According to r2SCAN-L, Hf2NbC2 in R-3m has an E_form of -0.8 eV atom⁻¹.

According to LAK, Nb3Cu2 in I4/mmm has a density of states within about 0.2 eV of the Fermi energy of 0.571 states/eV per atom.